DFT results

r2SCAN meta-GGA run on TaPd2Ge3 (P21/m) finished: formation energy = -0.3 eV/atom
r2SCAN meta-GGA run on VSn (P-1, No. 2) finished: formation energy = 0.0 eV/atom
r2SCAN meta-GGA run on NbCo7P24 (R-3, No. 148) finished: formation energy = -0.4 eV/atom
r2SCAN+U run on NiCoRuO4 (Imma, No. 74) finished: formation energy = -1.3 eV/atom